{"compound": "Zn3GeTe2F6", "space_group": "C2", "method": "DFT (r2SCAN)", "second-order elastic constant C46 [GPa]": -0.2}
{"compound": "yttrium orthoborate (YBO3)", "space_group": "Cmcm, no. 63", "method": "hybrid DFT (HSE06)", "optical dielectric constant": 3.20, "refractive index": 1.79, "Δn": 0.020, "below-bandgap Fresnel reflectance": 0.080, "αel [Å³ per formula unit]": 5.51}
{"compound": "GeTe2F12", "space_group": "Pnnm, no. 58", "method": "r2SCAN+rVV10", "Ge RMS displacement per axis at 298 K [Å]": 0.123, "Te RMS displacement per axis at 298 K [Å]": 0.134, "F RMS displacement per axis at 298 K [Å]": 0.169}
{"compound": "silver niobium oxide (AgNbO3)", "space_group": "Cmcm, no. 63", "system": "electrons", "method": "r2SCAN + spin-orbit coupling", "thermopower at 600 K for a doping level of 1e+18 cm⁻³ [μV/K]": -640, "thermopower at 600 K for a doping level of 1e+19 cm⁻³ [μV/K]": -443, "thermopower at 600 K for a doping level of 1e+20 cm⁻³ [μV/K]": -260, "thermopower at 600 K for a doping level of 1e+21 cm⁻³ [μV/K]": -110}
{"compound": "SrMg2N2", "space_group": "P-3m1", "system": "at 600 K", "method": "DFT (r2SCAN)", "cubic anharmonicity of the forces at classical thermal amplitudes as a percentage of the harmonic term": 21, "percentage contribution of four-phonon processes to the scattering of heat-carrying phonons": 11, "100 × κC/(κP + κC)": 6}
{"compound": "BaCrP2O7", "space_group": "P-1", "system": "at 600 K", "method": "r2SCAN+U", "lattice thermal conductivity κL of an individual 100 nm crystallite along the a axis [W/(m·K)]": 1.9, "intragrain lattice thermal conductivity along b for a grain size of 100 nm [W/(m·K)]": 0.64, "grain-interior phonon thermal conductivity parallel to c at 100 nm grain size [W/(m·K)]": 1.0}
{"compound": "orthorhombic Li2NiO2", "method": "r2SCAN+U", "Li RMS displacement per axis at 298 K [Å]": 0.100, "Ni RMS displacement per axis at 298 K [Å]": 0.066, "O RMS displacement per axis at 298 K [Å]": 0.076}
{"compound": "YCuZnP2", "space_group": "P3m1, no. 156", "method": "DFT (r2SCAN)", "remark": "signs depend on the cell's orientation", "piezoelectric strain constant d15 [pC/N]": 11.8, "piezoelectric strain constant d22 [pC/N]": -0.4, "piezoelectric strain constant d31 [pC/N]": 0.1, "piezoelectric strain constant d33 [pC/N]": -0.3}
{"compound": "ordered Mg0.5Zn0.5Te", "space_group": "I-42d, no. 122", "system": "holes", "method": "HSE06 + spin-orbit coupling", "thermopower at 900 K for a doping level of 1e+18 cm⁻³ [μV/K]": 650, "thermopower at 900 K for a doping level of 1e+19 cm⁻³ [μV/K]": 452, "thermopower at 900 K for a doping level of 1e+20 cm⁻³ [μV/K]": 259, "thermopower at 900 K for a doping level of 1e+21 cm⁻³ [μV/K]": 103}
{"compound": "Cu2ZnO4", "space_group": "I4_1/a, no. 88", "system": "absolute temperature 600 K", "method": "DFT (r2SCAN)", "phononic part of the thermal conductivity [W/(m·K)]": 4.5, "κL (isotopically pure) [W/(m·K)]": 4.5, "lattice thermal conductivity at a crystallite size of 100 nm [W/(m·K)]": 3.4, "lattice contribution to the thermal diffusivity [mm²/s]": 1.2, "CV per unit volume [MJ/(m³ K)]": 3.77, "heat-capacity-weighted anharmonic linewidth (% of frequency)": 3.1}
{"compound": "C4H10Cl2FeN2", "space_group": "C2/c, no. 15", "method": "r2SCAN+rVV10 and HSE06", "highest polar longitudinal optical phonon frequency [cm⁻¹]": 3346}
{"compound": "Cs2CdTe2", "space_group": "Ibam, no. 72", "system": "absolute temperature 300 K", "method": "r2SCAN+rVV10", "phonon frequency below which 50% of the heat is carried [cm⁻¹]": 22, "phonon frequency below which 90% of the heat is carried [cm⁻¹]": 57}
{"compound": "Ba8PtSi2O14", "space_group": "C2/m, no. 12", "system": "holes", "method": "HSE06 + spin-orbit coupling", "remark": "The holes are so heavy that they may hop rather than move in bands, which the calculation assumes", "thermopower at 600 K for a doping level of 1e+18 cm⁻³ [μV/K]": 731, "thermopower at 600 K for a doping level of 1e+19 cm⁻³ [μV/K]": 532, "thermopower at 600 K for a doping level of 1e+20 cm⁻³ [μV/K]": 333, "thermopower at 600 K for a doping level of 1e+21 cm⁻³ [μV/K]": 117}
{"compound": "ordered Mg0.5Hg0.5Te", "space_group": "P-4m2, no. 115", "system": "absolute temperature 300 K", "method": "r2SCAN+rVV10", "phonon frequency below which 50% of the heat is carried [cm⁻¹]": 25, "phonon frequency below which 90% of the heat is carried [cm⁻¹]": 68}
{"compound": "Li2TaO3", "space_group": "C2/m, no. 12", "method": "HSE06 + spin-orbit coupling", "intrinsic carrier concentration ni at T = 900 K [cm^-3]": 5.1e+16}
{"compound": "double perovskite Sr2CaWO6", "space_group": "P2_1/c, no. 14", "system": "electrons", "method": "HSE06 + spin-orbit coupling", "maximum power factor per unit relaxation time (PF/τ) for Seebeck magnitudes ≥ 100 μV/K at room temperature [×10¹⁰ W/(m K² s)]": 13}
{"compound": "Pr6Pd13Cd4", "space_group": "Im-3m, no. 229", "method": "DFT (r2SCAN)", "minimum Pd–Cd interatomic distance [Å]": 2.76, "minimum Pr–Pd interatomic distance [Å]": 2.96}
{"compound": "Pt2Te3", "space_group": "R-3m", "system": "at 300 K", "method": "r2SCAN+rVV10", "cubic anharmonicity of the forces at classical thermal amplitudes as a percentage of the harmonic term": 18, "percentage contribution of four-phonon processes to the scattering of heat-carrying phonons": 7, "100 × κC/(κP + κC)": 1}
{"compound": "SnSbBS4", "space_group": "P2_1, no. 4", "method": "r2SCAN+rVV10 and r2SCAN", "second-order elastic constant C44 [GPa]": 4.2, "second-order elastic constant C55 [GPa]": 11.9, "second-order elastic constant C66 [GPa]": 9.6, "second-order elastic constant C15 [GPa]": -4.1, "second-order elastic constant C25 [GPa]": -0.6, "second-order elastic constant C35 [GPa]": 3.5}
{"compound": "SrGaS3", "space_group": "P-1, no. 2", "system": "absolute temperature 300 K", "method": "DFT (r2SCAN)", "Λ_median of heat-carrying phonons [nm]": 28, "median group velocity of heat-carrying phonons [km s⁻¹]": 2.2, "median phonon lifetime (heat-carrying modes) [ps]": 10}
{"compound": "Ba3Sc2Cr2As2O5", "space_group": "I4/mmm, no. 139", "method": "DFT (PBEsol)", "bulk resistivity at room temperature [μΩ cm]": 280.0}
{"compound": "MnW3(PO4)6", "space_group": "R3, no. 146", "method": "r2SCAN+U", "remark": "has imaginary modes; without LO-TO splitting", "highest-frequency Γ mode without LO–TO splitting [cm⁻¹]": 1271}
{"compound": "BiGaTe", "space_group": "Cm, no. 8", "method": "r2SCAN+rVV10 and r2SCAN", "Fröhlich polaron constant α of conduction electrons": 0.169, "polaron binding energy for electrons [meV]": 3.4, "e⁻ polaron eff. mass [m_e]": 0.18, "αh": 0.301, "stabilisation energy of the hole polaron [meV]": 6.3, "polaron mass for holes [m_e]": 0.53}
{"compound": "K2Zn4Mn2Si4O15", "space_group": "Imm2", "method": "r2SCAN+U and HSE06", "εs": 6.8}
{"compound": "CaVP4O12", "space_group": "C2/c, no. 15", "method": "r2SCAN+U", "highest lattice vibrational frequency [cm⁻¹]": 1363, "highest zone-centre LO frequency [cm⁻¹]": 1351, "average phonon frequency ⟨ω⟩ [cm⁻¹]": 522, "Debye temperature ΘD based on the mean phonon frequency ⟨ω⟩ [K]": 1001, "width of the largest phonon bandgap [cm⁻¹]": 114, "zero-point energy [meV/atom]": 97.0}
{"compound": "Sc5Pd4Si6", "space_group": "Immm, no. 71", "method": "DFT (r2SCAN)", "average linear thermal expansion coefficient at room temperature [10⁻⁶/K]": 10.3, "average linear thermal expansion coefficient between 300 and 1000 K [10⁻⁶/K]": 11.1, "fully quasi-harmonic thermal expansion coefficient at room temperature [10⁻⁶/K]": 10.8, "mean Gruneisen coefficient γ(300 K)": 1.75, "isochoric temperature derivative of pressure at room temperature [MPa/K]": 3.9, "zero-point lattice expansion ΔV/V [% of volume]": 0.54}
{"compound": "ordered Sc0.125Al0.875N", "space_group": "Cm, no. 8", "system": "Al 2p3/2 core level", "method": "hybrid DFT (HSE06)", "core-level binding energy referenced to the VBM [eV]": 70.76}
{"compound": "CaB5O7F3", "space_group": "Cmc2_1, no. 36", "system": "holes", "method": "r2SCAN + spin-orbit coupling", "maximum S²σ/τ at room temperature [×10¹⁰ W/(m K² s)]": 10, "maximum S²σ/τ at 600 K [×10¹⁰ W/(m K² s)]": 17, "maximum S²σ/τ at 900 K [×10¹⁰ W/(m K² s)]": 18}
{"compound": "U2OsAl3", "space_group": "P63/mmc", "method": "DFT (r2SCAN)", "averaged U self-IFC [N/m]": 120, "averaged Os self-IFC [N/m]": 149, "averaged Al self-IFC [N/m]": 134}
{"compound": "ordered Ba0.5Sr0.5Te", "space_group": "R-3m, no. 166", "method": "r2SCAN+rVV10", "calculated smallest same-k valence-to-conduction gap with SOC [eV]": 2.26}
{"compound": "ZnGeAsP", "space_group": "Cc, no. 9", "system": "holes", "method": "HSE06 + spin-orbit coupling", "maximum S²σ/τ at room temperature [×10¹⁰ W/(m K² s)]": 11, "maximum S²σ/τ at 600 K [×10¹⁰ W/(m K² s)]": 35, "maximum S²σ/τ at 900 K [×10¹⁰ W/(m K² s)]": 67}
{"compound": "Na5PaS5", "space_group": "C2/m, no. 12", "system": "absolute temperature 300 K", "method": "DFT (r2SCAN)", "phonon frequency below which 50% of the heat is carried for a grain size of 100 nm [cm⁻¹]": 60, "phonon frequency below which 90% of the heat is carried for a grain size of 100 nm [cm⁻¹]": 175}